Crystal & Symmetry & Functional & Remark & Enthalpy of formation [eV atom⁻¹] \\
\hline
Mg-Ni-Ga compound MgNiGa & I4mm & optB88-vdW & doubtful: it includes the strain energy of another functional's geometry & -0.24 \\